Computed values

[WC] trigonal Zn5CdSe3Te3 [P3m1] (remark: doubtful: it includes the strain energy of another functional's geometry): formation energy = -0.5 eV/atom
[LDA] orthorhombic AlInBAs3 [Pmn21]: formation energy = -0.1 eV/atom
[Stillinger-Weber (force field)] trigonal ordered ZnS0.8Te0.2 [P3m1], uniaxial [1-100] strain of -1% (remark: without LO-TO splitting): highest zone-center phonon frequency = 456 cm-1
[r2SCAN] tetragonal GaAg2Y3 [P4/mmm]: formation energy = -0.5 eV/atom
[PBEsol] monoclinic Ga2CuLiSe2S2 [C2]: bulk modulus = 60 GPa
[HISS] cubic PbNiRhCd [F-43m]: lowest optical phonon at the zone centre (negative if imaginary) = 94.80 cm⁻¹
[HSE06] K3ScCl6 [R-3], +1.6% uniaxial strain along [0001]: theoretical band gap = 5.8 eV
[LDA] hexagonal PdLuSi [P63/mmc] (remark: doubtful): density of states within about 0.2 eV of the Fermi level = 0.646 states/eV per atom
[PBEsol] ScHfZr3 [Cm]: volume = 22 Å³/atom
[r2SCAN] tetragonal ordered In0.2Al0.8Sb [I-4]: volume = 30 Å³/atom
[PBEsol+SOC] tetragonal VHfO4 [I41md]: density of states within about 0.4 eV of the Fermi level = 0.370 states/eV per atom, largest spin moment on one atom = 0.992 μB, largest orbital moment on one atom, in size = 0.024 μB
[vdW-DF] SrLaPd2Sb2 [P-3m1]: density of states within about 0.2 eV of the Fermi level = 0.492 states/eV per atom, shear modulus (Hill average) = 21.06 GPa, Young's modulus (Hill average) = 56.42 GPa, elastic constant C11 = 109.0 GPa, elastic constant C12 = 77.49 GPa, elastic constant C13 = 31.23 GPa
[HSE06] monoclinic Tl2CaBr4 [C2/m]: formation energy = -1.5 eV/atom
[PBEsol] tetragonal ordered CuIn0.5Ga0.5 [P4/mmm] (remark: without LO-TO splitting): highest zone-center phonon frequency = 169 cm-1
[HSE06] Sc4PdNi2Cu [R-3m], +1% biaxial strain in the (10-10) plane, other dimensions held: density of states within about 0.2 eV of the Fermi level = 0.483 states/eV per atom, energy relative to the unstrained cell = 2.561 meV/atom, mean in-plane stress, positive in tension = 2.346 GPa
[HSE06+D3(BJ)] cinnabar-type HgSe [P3221], +1.5% biaxial strain in the (11-20) plane: lowest optical phonon at the zone centre (negative if imaginary) = 26.24 cm⁻¹
[PET-OMat-S (machine-learned potential)] Mo2IrNi [Pmm2]: shear modulus (Hill average) = 83.71 GPa, Young's modulus (Hill average) = 226.4 GPa, Poisson's ratio (Hill average) = 0.353, longitudinal speed of sound in a polycrystal = 5.320 km/s, transverse speed of sound in a polycrystal = 2.538 km/s, elastic Debye temperature = 351.4 K
[HSE06] tetragonal ZnCu5Se [P4/mmm], in the unit cell of Ni5ZnSe: density of states within about 0.2 eV of the Fermi level = 0.197 states/eV per atom
[PBEsol] orthorhombic tridymite (silica) [C2221], uniaxial [100] strain of -0.8%: energy relative to the unstrained cell = 0.150 meV/atom, uniaxial stress, positive in tension = -0.376 GPa
[PBEsol] SrCaNi2Zn [Imm2]: density of states within about 0.2 eV of the Fermi level = 0.535 states/eV per atom, shear modulus (Hill average) = 28.69 GPa, Young's modulus (Hill average) = 73.78 GPa, Poisson's ratio (Hill average) = 0.286, longitudinal speed of sound in a polycrystal = 4.272 km/s, transverse speed of sound in a polycrystal = 2.340 km/s
[r²SCAN+D3(BJ)] monoclinic TlBi2O4F [C2/m]: static dielectric constant = 38
[HSE06] CsHHfF6 [P1], on the lattice of TlHHfF6: theoretical band gap = 9.1 eV
[HSE06] CaCu4In [F-43m]: volume = 16 Å³/atom
[PET-OMAD-S (machine-learned potential)] rhombohedral CdPbSTe [R3m]: elastic constant C44 = 11.36 GPa, Poisson's ratio (Hill average) = 0.358, longitudinal speed of sound in a polycrystal = 2.123 km/s, transverse speed of sound in a polycrystal = 0.997 km/s, elastic Debye temperature = 105.3 K
[r2SCAN] InMoO4F [C2/m], at 1.5 GPa: lowest optical phonon at the zone centre (negative if imaginary) = 27.52 cm⁻¹, mean electronic relative permittivity = 3.110, long-wavelength refractive index (mean over directions) = 1.764
[MACE-MPA-0 (machine-learned potential)] hexagonal ordered ScTe0.5S0.5 [P63/mmc]: formation energy = -1.6 eV/atom
[r2SCAN] rhombohedral InCa2KCl6 [R3]: lattice constant a = 7.488 Å, lattice constant c = 18.39 Å, density = 2.493 g/cm³, mean distance to the nearest neighbour = 2.807 Å
[MACE-MPA-0 (machine-learned potential)] TiGaB [P-6m2], -1% biaxial strain in the (0001) plane: lowest optical phonon at the zone centre (negative if imaginary) = 119.4 cm⁻¹
[LDA] rhombohedral BiAlCdS [R3m] (remark: without LO-TO splitting): highest zone-center phonon frequency = 404 cm-1
[PBEsol] rhombohedral PdCa2Se [R-3m]: elastic constant C33 = 80.96 GPa, elastic constant C44 = 34.12 GPa, Poisson's ratio (Hill average) = 0.285, longitudinal speed of sound in a polycrystal = 4.306 km/s, transverse speed of sound in a polycrystal = 2.361 km/s, elastic Debye temperature = 268.5 K
[PBEsol] monoclinic AgTaO3 (silver tantalate) [C2/m], under biaxial strain of -1.6% in the (010) plane: lowest optical phonon at the zone centre (negative if imaginary) = 36.18 cm⁻¹, mean electronic relative permittivity = 5.226, long-wavelength refractive index (mean over directions) = 2.286
[HSE03] tetragonal VLa2AsO8 [I-4m2] (remark: doubtful: it includes the strain energy of another functional's geometry): energy of mixing from LaVO4 and LaAsO4 in the I41/amd structure = -0.343 meV/atom